formula	symmetry	method	remark	top optical phonon [cm-1]
Ti₃Ir₂NiIn₂Al	Amm2, orthorhombic	PBEsol	without LO-TO splitting	369